DFT results

With DD-PBE0 on HSE06 geometries, we obtain for a substitutional Os impurity at the Hf site (Os(Hf)) in m-HfO₂ (charge 0, spin 1, about C1 symmetry, nucleus: Hf with 7 O at 2.04 to 2.22 Å, 3.17 Å from the atom with the most spin) a N↑ − N↓ in the atom's Voronoi cell of 0.002 electrons.
With r2SCAN on HSE06 geometries, we obtain for the Ti–Be complex (Ti(Al)–Be(Al)) in wurtzite AlN in P6₃mc (charge +1, spin 1/2, about Cs symmetry, nucleus: Ti with 4 N at 1.91 Å, part of the defect, 5.0 Å from the atom with the most spin) a N↑ − N↓ in the atom's Voronoi cell of 0.005 electrons.
With DD-PBE0 on HSE06 geometries, we obtain for the S–N complex (S(C)–N(C)) in 4H-CSi (4H polytype, charge 0, spin 1/2, on the hexagonal site of C and the quasi-cubic site of C, about Cs symmetry, nucleus: Si with 4 C at 1.88 to 1.90 Å, 2.75 Å from the atom with the most spin) (remark: probably depends on the cell's size) a N↑ − N↓ in the atom's Voronoi cell of 0.058 electrons.
With DD-PBE0 on HSE06 geometries, we obtain for the F–Ca complex (F(O)–Ca(Y)) in cubic O₃Y₂ in Ia3̄ (charge -1, spin 1/2, on the Y site with 6 O at a mean 2.28 Å, about C1 symmetry, nucleus: Y with 5 O at 2.23 to 2.35 Å and 1 F at 2.34 Å, with the most spin) a N↑ − N↓ in the atom's Voronoi cell of 0.152 electrons.
Calculations on the Se–Bi complex (Se(Si)–Bi(Si)) in diamond cubic Si in Fd3̄m (charge 0, spin 1/2, about C3v symmetry, nucleus: Si with 4 Si at 2.36 Å, 3.66 Å from the atom with the most spin, mean of 6 alike) with DD-PBE0 on HSE06 geometries (remark: probably depends on the cell's size) yield a N↑ − N↓ in the atom's Voronoi cell of 0.013 electrons.
With r2SCAN on HSE06 geometries, we obtain for the vacancy–F complex (V(O)–F(O)) in hexagonal La₂O₃ in P3̄m1 (charge -1, spin 1, on the O site with 6 La at a mean 2.73 Å and the O site with 4 La at a mean 2.39 Å, about Cs symmetry, nucleus: La with 7 O at 2.32 to 2.75 Å, 6.62 Å from the atom with the most spin, mean of 2 alike) a N↑ − N↓ in the atom's Voronoi cell of 0.005 electrons.
With r2SCAN on HSE06 geometries, we obtain for Mn on Ga's site next to S on N's site in wurtzite GaN in P63mc (charge +1, spin 2, about Cs symmetry, nucleus: Ga with 4 N at 1.94 to 1.98 Å, 3.13 Å from the atom with the most spin, mean of 2 alike) a N↑ − N↓ in the atom's Voronoi cell of 0.005 electrons.
With HSE06, we obtain for the Zr–As complex (Zr(Si)–As(Si)) in low quartz (O₂Si) (charge 0, spin 1/2, about C1 symmetry, nucleus: Si with 4 O at 1.61 to 1.63 Å, 3.11 Å from the atom with the most spin) (remark: this charge is never the stable one) a N↑ − N↓ in the atom's Voronoi cell of 0.009 electrons, a s-orbital spin population in the atom's PAW sphere of 0.002 electrons, a p-orbital spin population in the atom's PAW sphere of 0.005 electrons and a d contribution to the site's PAW-sphere spin magnetisation of 0.004 electrons.
Calculations on a substitutional Zn impurity at the Sn site (Zn(Sn)) in tetragonal rutile O₂Sn (charge +2, spin 2, about C2v symmetry, nucleus: Sn with 6 O at 2.02 to 2.19 Å, 3.72 Å from the atom with the most spin, mean of 4 alike) with DD-PBE0 on HSE06 geometries (remark: a lower, rearranged state exists) yield a N↑ − N↓ in the atom's Voronoi cell of -0.007 electrons.
Calculations on a substitutional Pd impurity at the Si site (Pd(Si)) in zinc-blende Si₀.₅Ge₀.₅ (an ordered alloy, charge +1, spin 1/2, about C3v symmetry, nucleus: Ge with 4 Si at 2.40 to 2.41 Å, 7.96 Å from the atom with the most spin, mean of 3 alike) with PBEsol on HSE06 geometries (remark: sensitive to the k-mesh) yield a N↑ − N↓ in the atom's Voronoi cell of 0.012 electrons.
Calculations on the vacancy–Mg complex (V(P)–Mg(In)) in ZB InP (charge +1, spin 1/2, about C3v symmetry, nucleus: P with 4 In at 2.55 to 2.56 Å, 6.29 Å from the atom with the most spin, mean of 3 alike) with HSE06 (remark: this charge is never the stable one) yield a N↑ − N↓ in the atom's Voronoi cell of 0.007 electrons, a s-orbital spin population in the atom's PAW sphere of 0.001 electrons and a p-orbital spin population in the atom's PAW sphere of 0.004 electrons.
With PBEsol on HSE06 geometries, we obtain for the W–Al complex (W(Hf)–Al(Zr)) in ordered Hf₀.₅Zr₀.₅O₂ in Pc (polar orthorhombic phase, Hf and Zr in alternate (001) planes, charge 0, spin 1/2, about C1 symmetry, nucleus: Hf with 7 O at 2.06 to 2.30 Å, 3.44 Å from the atom with the most spin) a N↑ − N↓ in the atom's Voronoi cell of 0.006 electrons.
With PBEsol on HSE06 geometries, we obtain for W in an interstitial position (Wᵢ) in ZB AsGa (charge +2, spin 1, about C3v symmetry, nucleus: W with 4 Ga at 2.56 to 2.69 Å and 6 As at 2.78 to 2.85 Å, part of the defect and with the most spin) a N↑ − N↓ in the atom's Voronoi cell of 1.181 electrons.
Calculations on a substitutional Ta impurity at the Ti site (Ta(Ti)) in rutile O₂Ti (charge 0, spin 1/2, about C2v symmetry, nucleus: Ti with 6 O at 1.86 to 2.03 Å, 2.86 Å from the atom with the most spin, the higher in isotropic coupling's size of 2 such) with DD-PBE0 on HSE06 geometries (remark: the defect's images may have set the spin's place) yield a N↑ − N↓ in the atom's Voronoi cell of 0.100 electrons.
Calculations on a substitutional Cr impurity at the Ga site (Cr(Ga)) in zinc-blende GaP in F4̄3m (charge 0, spin 3/2, about C3v symmetry, nucleus: Cr with 4 P at 2.36 to 2.38 Å, part of the defect and with the most spin) with DD-PBE0 on HSE06 geometries yield a N↑ − N↓ in the atom's Voronoi cell of 3.151 electrons.
With PBEsol on HSE06 geometries, we obtain for a substitutional Cr impurity at the Si site (Cr(Si)) in sinoite (N₂OSi₂) (charge +1, spin 1/2, about C1 symmetry, nucleus: Si with 1 O at 1.61 Å and 3 N at 1.71 to 1.76 Å, 2.97 Å from the atom with the most spin) a N↑ − N↓ in the atom's Voronoi cell of 0.005 electrons.